Calculated properties

Within r²SCAN, Li$_2$AgCu$_2$ (space group No. 139) is found to have a calculated band gap of 0.00 eV.

KMg$_2$GaO$_4$ (space group No. 121) was studied in MACE-MPA-0 (machine-learned potential), where its shear modulus (Hill average) equals 37.86 GPa, its Young's modulus (Hill average) equals 98.59 GPa, its elastic constant C11 equals 177.0 GPa, its elastic constant C12 equals 70.30 GPa, its elastic constant C13 equals 71.67 GPa and its elastic constant C33 equals 71.39 GPa.

Within PBEsol, Hf$_4$CuZn (space group No. 123) is found to have a lowest optical phonon at the zone centre (negative if imaginary) of 58.88 cm⁻¹.

Within r²SCAN, Zn$_6$InSn (space group No. 187) is found to have a density of 7.356 g/cm³, a mean distance to the nearest neighbour of 2.762 Å, a lattice constant a of 5.717 Å, a lattice constant c of 4.991 Å and a mean distance from the Zn site to its 12 nearest neighbours of 2.919 Å.